According to DFT (r2SCAN), Mg3Sc2N4 in Cm (no spin) has a formation energy of -1.24 eV per atom. At the r2SCAN+rVV10 level, orthorhombic ZrNb$_2$O$_7$ (zirconium niobium oxide) in P2$_1$2$_1$2$_1$ shows a formation energy of -3.19 eV per atom. At the DFT (r2SCAN) level, rhombohedral intermetallic Ni$_3$Pt$_4$ in R3 shows a formation energy of -0.08 eV per atom. At the DFT (r2SCAN) level, monoclinic HfNb$_2$O$_7$ (hafnium niobium oxide) in C2/c shows a formation energy of -3.15 eV per atom.